DFT results

According to r²SCAN ΔSCF on r²SCAN+rVV10 geometries, a surface Al atom (bonded to 3 O, and to O of the adsorbate; 0.3 Å above the adsorbate-free surface's top heavy atom) beside intact adsorbed acetylacetone (enol) on bare α-Al2O3(0001) (coverage 0.73 per nm²) (remark: its calibration, in a metal, may not carry over; at best metastable, as a reacted form is lower) has an Al 2p3/2 binding energy (referenced to the vacuum level of the adsorbate-free surface, calibrated to one measured line) of 78.62 eV.